Calculated properties

Calculations on the etch step (*O)3Ge(OH) + HCl(g) → (*O)3GeCl + H2O(g) (HCl replacing OH; Ge in place of the reacting Si atom) on (101)-oriented α-cristobalite SiO2 with 4.9 single surface silanol groups per square nanometer (lateral cell size: 1.63 nm²) with rev-vdW-DF2//r2SCAN+rVV10 (remark: not checked against measurements) yield an E_ads = E(surface + reactant) − E(surface) − E(reactant) of -0.36 eV, an overall reaction energy (isolated reactants to isolated products) of -0.11 eV, a reaction energy from separated reactants to separated products at the most favorable site found of -0.21 eV, an energy of the adsorbed products relative to the separated reactants of -0.44 eV and an E_des of the gaseous product of 0.33 eV. Calculations on the etch step (*Ge)2(*GeH)SiH + H2O(g) → (*Ge)(*GeH)SiH(OH) + *GeH (H2O breaking the Si-Ge back bond) on Si0.5Ge0.5(100)-(2×1), with one H on each dimer atom (at the Si that starts bonded to H at 1.49, Ge at 2.38, Ge at 2.39 and Ge at 2.45 Å, whose 2.39 Å bond breaks, 1.22 nm² cell) with rev-vdW-DF2//r2SCAN+rVV10 (remark: not checked against measurements; one random arrangement of the alloy) yield an E_ads = E(surface + reactant) − E(surface) − E(reactant) of -0.21 eV, an E(product) − E(separated reactants) of 0.00 eV and a ΔE_rxn (separated reactants → product, best site found) of -0.06 eV. Calculations on the reaction CH3(g) + H* → CH4(g) (abstraction by a radical) at a surface Si atom on H-covered 3C-SiC(001)-2×1 (1.52 nm² simulation cell) with RPBE//r2SCAN+rVV10 (remark: not checked against measurements) yield an adsorption energy before reaction, E(adsorbed) − E(separated) of 0.08 eV, a reaction energy ΔE, separated reactants → separated products of -1.12 eV, a reaction energy ΔE, separated reactants → adsorbed products (before desorption) of -1.08 eV and a ΔE_des of the gaseous product of -0.04 eV. Calculations on the reaction GeH4(g) → GeH3* + H* (dissociative adsorption) at the two atoms of one dimer (bare Si and bare Si) on clean Si(001)-2×1, with one Sn atom just under the site (2.36 nm² cell) with RPBE//r2SCAN+rVV10 (remark: not checked against measurements) yield an adsorption energy before reaction, E(adsorbed) − E(separated) of -0.02 eV and an energy of the product relative to the separated reactants of -1.77 eV.